{"compound": "rock-salt ScN", "space_group": "Fm-3m, #225", "system": "Mo_Sc center, 1 of 16 replaced", "method": "HSE06 hybrid DFT", "theoretical widest gap near the Fermi level [eV]": 0.391, "theoretical gap between filled and empty levels [eV]": 0.000, "experiment": "undoped ScN (Fm-3m): band gap 0.9 eV"}
{"compound": "ScSbO₄", "space_group": "C2/c, #15", "system": "N_O center (next to 2 Sb and 1 Sc), 1 of 16 replaced", "method": "HSE06 hybrid DFT", "substitution energy [eV]": 4.87}
{"compound": "CaBi2O4", "space_group": "Fdd2", "method": "HSE06 hybrid DFT", "theoretical band gap [eV]": 2.10}
{"compound": "Mn₄NiAuN₂", "space_group": "P-6m2, #187", "system": "(11-20) surface plane, t_film = 7.0 Å", "method": "HSE06 hybrid DFT", "remark": "doubtful: it includes the strain energy of another functional's geometry", "surface energy [J/m2]": 1.26}
{"compound": "ScAsSe", "space_group": "Pnma, #62", "system": "(001) surface plane, t_film = 4.5 Å", "method": "DFT (PBEsol)", "surface energy [J/m2]": 0.56}
{"compound": "ordered Ta₀.₂₅Nb₀.₇₅P", "space_group": "Cm, #8", "method": "r2SCAN meta-GGA", "mean distance from Ta to its 7 nearest neighbours [Å]": 2.618, "mean distance from Nb to its 7 nearest neighbours [Å]": 2.620}
{"compound": "Pd4Au2Cu5", "space_group": "C2/m", "system": "(001) surface, 11.6 Å film", "method": "HSE06 hybrid DFT", "density of states within about 0.2 eV of the Fermi level [states/eV per atom]": 0.243}
{"compound": "Ti₅MnIr₆", "space_group": "P2/m, #10", "system": "(001) surface plane, t_film = 13.2 Å", "method": "r2SCAN meta-GGA", "remark": "not the ground state", "density of states within about 0.2 eV of the Fermi level [states/eV per atom]": 0.529, "spin polarisation near the Fermi level [%]": -14.81, "largest spin moment on one atom [μB]": 3.859}